HSE06 hybrid DFT gives the point defect Zr_Pb in tetragonal lead titanate a PL band width W(300 K) for hole capture by the +1 state of 0.65 eV.
DD-RSH-CAM predicts that the point defect Cu_Sn in tetragonal rutile tin dioxide (remark: this method missed its lab check on levels) has an emission FWHM at room temperature for electron capture in charge state 0 of 0.67 eV.
HSE06 hybrid DFT gives the point defect Mn_Al in monoclinic ordered In₀.₁₂₅Al₀.₈₇₅N [No. 8] (an ordered alloy, on the 4b site with 4 N neighbours at a mean 1.90 Å) (remark: this method missed its lab check on levels) an emission FWHM at room temperature for electron capture in charge state 0 of 0.64 eV.
DD-RSH-CAM gives the point defect Moᵢ in zinc-blende indium phosphide (remark: a lower state may be missing; this method missed its lab check on levels) an emission FWHM at room temperature for electron capture in charge state +2 of 0.27 eV.
HSE06 hybrid DFT predicts that the point defect Tiᵢ in B3 aluminum arsenide (remark: a lower state may be missing; this method missed its lab check on levels) has an emission FWHM at room temperature for electron capture in charge state +2 of 0.23 eV.
HSE06 hybrid DFT gives the point defect Nb_Zr in t-zirconia (remark: this method missed its lab check on levels) a PL band width W(300 K) for hole capture by the 0 state of 0.73 eV.
DD-RSH-CAM gives Ag on C's site in C [Fd-3m] a PL band width W(300 K) for hole capture by the -1 state of 0.29 eV.
HSE06 hybrid DFT predicts that interstitial N in CuAu-ordered GaAlAs2 [P-4m2] (an ordered alloy) (remark: a lower state may be missing; this method missed its lab check on levels) has a PL band width W(300 K) for hole capture by the -1 state of 0.41 eV.